Crystal & Space group & System & Theory & Remark & Result \\
\hline
Mo replacing Ti at the (131) twin boundary in C54-phase TiSi$_{2}$ & - & Ti replaced by the solute 1.0 Å from the plane of the boundary, one solute every 0.73 nm², axes a, b, c in order of increasing length & r2SCAN & not checked against measurements & E$_{seg}$ relative to a substitutional site in bulk TiSi$_{2}$ (negative if bound) 0.24 eV \\
HfO$_{2}$ (hafnia) & - & hafnium recoil atom, monoclinic baddeleyite, a < b < c, β = 99°, bonded to 7 O, 192-atom supercell at 0 K, recoil along [0.39 -0.19 -1], 57° from pointing at a bonded neighbour, impact parameter 1.2 Å to the O atom 3.5 Å ahead, single trajectory at 42.8 eV recoil energy & r²SCAN molecular dynamics & may be off, as a trajectory didn't conserve energy well & t(E$_{pot}$,max) 155.6 fs; PKA displacement magnitude Δr at maximum E$_{pot}$ 3.90 Å; shortest Hf-Hf interatomic distance in the supercell during the trajectory 2.20 Å; minimum Hf–O distance reached in the cell 1.61 Å; shortest O-O interatomic distance in the supercell during the trajectory 1.94 Å \\
gaseous AlCl(NH2)2 & - & name: diamidochloroaluminium & G0W0@ωB97X-D3(BJ)//ωB97X-D3(BJ) & - & ionization energy of occupied level 1, counted from the highest, degenerate levels grouped 9.9 eV \\
alpha-aluminum oxide & R$\bar{3}$c, No. 167 & Y on the Al site adjacent to La on the Al site, q = +2, S = 1, approximate C1 symmetry & PBEsol on HSE06 geometries & - & total spin population on the Al atoms -0.01 electrons; total spin population on the La atoms 0.06 electrons; total spin population on the O atoms 1.95 electrons; total spin population on the Y atoms 0.00 electrons \\
monoclinic zirconium dioxide & - & N on the O site adjacent to Al on the Zr site, charge +1, spin 1/2, on the O site with 3 Zr at a mean 2.09 Å, about C1 symmetry, nucleus: O with 1 N at 1.39 Å and 3 Zr at 2.16 to 2.37 Å, 1.39 Å from the atom with the most spin & r²SCAN on HSE06 geometries & this charge is never the stable one; in a test radical the isotropic part was over 25% off the all-electron value & ¹⁷O Fermi contact term -24.1 MHz; uniaxial hyperfine constant b of the oxygen-17 nucleus (A∥ = a + 2b) -24.1 MHz \\
polar orthorhombic (Pca21) HfO2 with Y on 6.25% of the cation sites and Ta on 6.25% of the cation sites & - & clamped to the polar phase's (001) plane at +2% biaxial strain, in its own lowest orientation, one quasi-random Hf28Y2Ta2O64 cell & HSE06 on r²SCAN+rVV10 geometries & not checked against measurements & ΔE relative to the polar Pca2_1 film -9.9 meV per formula unit \\
intermediate of the gas-phase protolysis TaI5 + HN(CH3)2 → Ta(N(CH3)2)I4 + HI & - & singlet state, with the old H-N and the new Ta-N as its only reacting bonds & ωB97X-D3(BJ) & - & entropy relative to the separated reactants at 298 K and 1 bar -167.6 J/(mol K); sum of Hirshfeld charges on the atoms of the first reactant -0.14 e \\
VP$_{2}$ (vanadium diphosphide) & C2/m, No. 12 & relaxed using the r2SCAN functional, b the shortest axis and a the longest & PBEsol & - & Fermi velocity averaged over the Fermi surface 2.78 ×10⁵ m/s \\
gas-phase insertion reaction of GeH$_{2}$ with AlH(CH$_{3}$)$_{2}$ giving AlH(GeH$_{2}$CH$_{3}$)(CH$_{3}$) & - & - & ωB97M-V//ωB97X-D3(BJ) & - & heat of reaction ΔH at 298 K -152.6 kJ/mol; reaction Gibbs free energy (T = 100 °C, p = 1 bar) -96.4 kJ/mol; reaction Gibbs free energy (T = 200 °C, p = 1 bar) -81.0 kJ/mol; reaction Gibbs free energy (T = 300 °C, p = 1 bar) -65.7 kJ/mol; reaction Gibbs free energy (T = 400 °C, p = 1 bar) -50.5 kJ/mol \\
the product complex of the gas-phase ligand exchange Hf(N(CH3)2)3Cp + AlH3 → HfH(N(CH3)2)2Cp + AlH2(N(CH3)2) & - & singlet & r²SCAN-D4//ωB97X-D3(BJ) & not checked against measurements & ΔH_298 with respect to the isolated reactants -164.8 kJ/mol \\
HI* + O* → OH* + I* at the Mo/Si-terminated (110) facet of tetragonal MoSi$_{2}$ & - & - & r²SCAN+rVV10//rev-vdW-DF2 & the same calculation in rev-vdW-DF2 missed its lab check; the top lies below the separated reactants or products & activation barrier with respect to the separately adsorbed reactants -0.04 eV \\
InN (P63mc) at a doping level of 2.0×10²¹ cm⁻³ (6.25% substitution of In by C) & - & neutral dopants in periodic images, cell of undoped host at r2SCAN, C$_{s}$, no SOC & r2SCAN & not checked against measurements; the host is distorted throughout the cell; the mass is rough, as the band is strongly mixed & doped-to-undoped band velocity ratio at the Fermi surface, corrected for supercell band folding 0.85 \\
single Mo adatom on Al(111) with 0.25 ML Si substituted into the top layer & - & - & transition-state theory on r²SCAN+rVV10 & not checked against measurements; the adatom is metastable, as it's lower once it enters or rearranges the surface; the added element's arrangement is assumed & adatom hop rate per path along the easy diffusion direction at 25 °C 7.1e-07 s⁻¹; adatom hop rate per path along the easy diffusion direction at 100 °C 0.0050 s⁻¹; adatom hop rate per path along the easy diffusion direction at 250 °C 120 s⁻¹; adatom hop rate per path along the easy diffusion direction at 400 °C 33000 s⁻¹ \\
HfZrO4 & Pc & La on Zr's site next to Ta on Hf's site, polar orthorhombic phase, Hf and Zr in alternate (001) planes, charge +1, spin 1/2, about C1 symmetry, nucleus: Hf with 7 O at 2.01 to 2.33 Å, 2.08 Å from the atom with the most spin & PBEsol on HSE06 geometries & a lower, rearranged state exists & N↑ − N↓ in the atom's Voronoi cell -0.007 electrons \\
N$_{2}$H$_{4}$* → NH$_{2}$NH* + H* step on an Ir(111) slab with 2.5 Me-amd per nm² already adsorbed & - & 1.61 nm² cell, Me-amd: N,N'-dimethylacetamidinate & rev-vdW-DF2 & not checked against measurements & energy change of the surface reaction, each species adsorbed on its own -0.20 eV \\
beta-silicon nitride & P6$_{3}$/m, No. 176 & N vacancy adjacent to O on the N site, at N sites with 3 Si neighbors (average 1.73 Å) and 3 Si neighbors (average 1.74 Å), spin moment 0 μB in the 0 charge state and 1 μB in the -1 charge state, with the -1 charge state in a metastable structure & r2SCAN & this method missed its lab check & (-/0) charge transition level above the VBM 3.85 eV; (-/0) charge transition level below the CBM 1.14 eV \\
a CuInP2S6-type monolayer of AgSbP2S6 & - & uniform polarization reversal at fixed lattice & LDA & not checked against measurements & polarisation switching barrier 14.93 meV per 10-atom cell \\
thermal ALD of Co on Co(0001) from CoH(PF3)4, then (CH3)3CNH2 & - & doses: 10 Pa for 2 s then 100 Pa for 10 s, with 5 s purges & a mean-field microkinetic model on optB88-vdW//rev-vdW-DF2 (worse than guessing on published processes) & this model missed its lab check; saturation is unsure, as dense layers rebuild the surface; no growth of Co, with solid C favoured; that may be false, as this functional puts deposition too far uphill & net Co gain per ALD cycle at a substrate temperature of 100 °C 0.00 atoms/nm²; net Co gain per ALD cycle at a substrate temperature of 200 °C 0.00 atoms/nm² \\
aqueous scission of the Si-Si bond in SiF$_{2}$-Si by F⁻ together with NH$_{4}$⁺ on the edge of a 10-atom silicon cage terminated with H, a cluster model of Si (100) & - & explicit solvation by 3 extra waters, 1 molar etchant in preassociated form, associative channel & r²SCAN-D4/SMD//B3LYP-D4 & this method missed its lab check & effective activation Gibbs energy at 25 °C (maximum rise above the lowest preceding minimum, reactants included) 45.2 kJ/mol; log10 of the Eyring rate constant per bond (s⁻¹) at 25 °C and 1 M preassociated etchant 4.9 \\
α-cristobalite SiO2(101) with 4.9 single silanols per nm² & - & gain peak (mostly the O-H stretch of hydrogen-bonded OH bonded to Si) in the infrared difference spectrum (after less before, reacting groups only, field normal to the surface, 20 cm-1 line width) of the step O-MoCl3(OH)* + H2O → O-MoCl2(OH)2* + HCl (earlier: MoCl5 binds at O-H and loses Cl as HCl, then H2O replaces the grafted group's Cl with OH, releasing HCl), 1.6 nm² cell & r²SCAN+rVV10 & not checked against measurements; the product may have lower forms & IR intensity gained per cell (single-line equivalent at equal height) 170 km/mol \\
Al(CH$_{3}$)$_{3}$Br* + ZrBr$_{3}$* → Al(CH$_{3}$)$_{2}$Br* + Zr(CH$_{3}$)Br$_{3}$* over Al-terminated ZrAl$_{3}$(110) in the D0_23 structure & - & - & rev-vdW-DF2 & this method puts whole depositions too far uphill & energy change of the surface reaction, each species adsorbed on its own -1.10 eV \\
ZrSi$_{2}$ (zirconium disilicide) & Cmcm, No. 63 & bound S–vacancy pair, with the vacancy on the Zr site,, S coordination: 2 Si + 5 Zr, off-lattice host Si & RPBE on rescaled r²SCAN geometries & not checked against measurements & binding energy E$_{b}$ between the vacancy and the S interstitial (zero-point vibrations omitted, positive if binding is favourable) 2.24 eV; zero-point-corrected vacancy binding energy E$_{bind}$ of interstitial S (ZPE from r2SCAN, positive when binding is favorable) 2.24 eV \\
amorphous ternary oxide containing indium and gallium in a mole ratio of 2 to 1 & - & O atom (bonded to 2 In and 1 Ga; 3.86 Å from the defect) at an O vacancy holding two H (charge 0; as two H on metals; the missing O was bonded to 1 In and 2 Ga; nearest metals Ga at 2.0 Å, Ga at 2.1 Å, In at 2.4 Å, In at 2.9 Å and Ga at 3.6 Å) & LAK on r²SCAN geometries & such values missed their lab check; a learned potential made the glass & C_Q(¹⁷O) 4.97 MHz \\
a single Si adatom on bare MgO(100) & - & - & r²SCAN+rVV10 & not checked against measurements & E$_{b}$ of the adatom relative to the free atom (negative = bound) -2.247 eV \\
bilayer of one GaSe-type InTe layer on one polar α-In$_{2}$Se$_{3}$-type Ga$_{2}$Se$_{3}$ layer & - & √3×√3 on 2×2 cells, rotated by 30°, the polar layer strained to fit, the polar layer's dipole away from GaSe-type InTe, which lies on its sixfold side & HSE06 on r²SCAN+rVV10 geometries & not checked against measurements & valence band offset (GaSe-type InTe's edge minus the polar layer's) 0.644 eV; valence band edge of GaSe-type InTe relative to the vacuum below the polar layer -4.499 eV; conduction band offset (GaSe-type InTe's edge minus the polar layer's) 0.997 eV; conduction band edge of GaSe-type InTe relative to the vacuum below the polar layer -2.299 eV \\
amorphous In-Ga-Zn oxide (In:Ga:Zn = 2:3:1) & - & O atom (bonded to 1 In, 1 Ga and 1 Zn at 1.84 to 2.17 Å), defect-free, quenched sample 6 & r²SCAN with semicore states & such values missed their lab check; a learned potential made the glass & C_Q(¹⁷O) 4.81 MHz \\
gaseous MgCp(SiH3) & - & name: (cyclopentadienyl)(silyl)magnesium & ωB97M-V without VV10//ωB97X-D3(BJ) & not checked against measurements & mean static electronic polarizability volume α′ 16.8 Å³ \\
acetic acid adsorbed on InP(100)-(2×2), ending in P dimers with one H each & - & molecular adsorption, coverage 0.72 nm⁻² & ωB97M-V//r²SCAN+rVV10 & not checked against measurements & electronic adsorption energy ΔE$_{ads}$, exothermic negative -0.76 eV \\
SiO$_{2}$ on the (001) surface of Si$_{0.75}$Ge$_{0.25}$ constrained in plane to the silicon lattice & - & O atom (bonded to 2 Si at 1.62 to 1.66 Å with an angle of 129°; 5.2 Å from the defect's centre; 0.8 Å into the amorphous SiO2 from the interface) at interstitial H (charge 0; spin moment 1 μB; 0.9 Å into the amorphous SiO2 from the interface) in a stack & HSE06 & one small model of the interface; the alloy is an ordered stand-in & ground-state O partial charge from intrinsic atomic orbitals -0.89 e \\
wurtzite AlN & P63mc & S on N's site next to Zr on Al's site, charge -1, spin 1/2, about C1 symmetry, nucleus: N with 3 Al at 1.81 to 1.86 Å and 1 Zr at 2.13 Å, 2.13 Å from the atom with the most spin & HSE06 & the ground state is unsure & smallest-magnitude principal value of the ¹⁴N hyperfine tensor -2.18 MHz; nitrogen-14 hyperfine interaction tensor eigenvalue with the middle absolute value -2.71 MHz; largest-magnitude principal value of the ¹⁴N hyperfine tensor 3.86 MHz; core spin-polarisation contribution to the ¹⁴N Fermi contact term -1.27 MHz \\
substitutional niobium (Nb_Hf) near the interface in an amorphous HfO$_{2}$-on-SiO$_{2}$ stack, both layers amorphous & - & at a depth of 0.2 Å in amorphous HfO$_{2}$ from interface 2, 7-fold coordinated by O & HSE06 & one site in one model & total spin moment in charge state -3 2 Bohr magnetons; nearest-neighbour distance of the Nb atom (Nb–O), q = -3 2.124 Å; IAO partial charge on Nb (charge state -3) 1.13 e; Hirshfeld spin moment of the Nb atom carrying the most spin, charge state -3 1.55 Bohr magnetons \\
GaN capped with SiO$_{2}$ on its polar surfaces & - & N atom (bonded to 4 Ga at 1.86 to 1.99 Å; 3.1 Å from the defect's centre; 1.4 Å into the GaN from the interface at the Ga face (0001) of GaN) at an N vacancy (charge +3; 3.9 Å into the GaN from the interface at the Ga face (0001) of GaN) in a stack & PBEsol ΔSCF on HSE06 geometries & atoms' shifts narrowly missed their lab check; one small model of the interface; an unsure alignment & N 1s core-level shift relative to the same atom in the defect-free structure 1.32 eV; N 1s core-level shift in the initial-state approximation, with respect to the same atom in the absence of the defect 1.54 eV; final-state relaxation contribution to the N 1s BE shift vs. the same atom with no defect -0.22 eV \\